Computed values

clean MgO(100), F atom (bonded to Mo; one of 2 alike) of intact adsorbed MoF6, coverage 0.71 × 10¹⁴ cm⁻²
functional: r²SCAN ΔSCF on r²SCAN+rVV10 geometries
remark: not checked against measurements; a bond of the surface opens
initial-state contribution to the fluorine 1s chemical shift from fluorine bonded to molybdenum in MoF6 vapour: -2.22 eV

bare GaN(10-10), F atom (bonded to W; F-W 1.84 Å; one of 2 alike) of intact adsorbed WF6, coverage 1.01 per nm²
functional: r²SCAN ΔSCF on r²SCAN+rVV10 geometries
remark: not checked against measurements; partly dissociated, with a bond stretched by over 18%
initial-state contribution to the fluorine 1s chemical shift from fluorine bonded to tungsten in WF6 vapour: -1.25 eV

clean (101) face of TiO2 in the anatase structure, F atom (bonded to Cl, and to Ti of the surface; one of 2 alike) of intact adsorbed ClF3, coverage 0.86 × 10¹⁴ cm⁻²
functional: r²SCAN ΔSCF on r²SCAN+rVV10 geometries
remark: not checked against measurements; at best metastable, as a reacted form is lower
initial-state part of the F 1s shift (relative to F bonded to Cl in gaseous ClF3, F-Cl 1.71 Å): 0.42 eV